First-principles data

According to sX-LDA, FeTiN (#129) (spins up-up-down-down) has a calculated bandgap energy of 0.00 eV.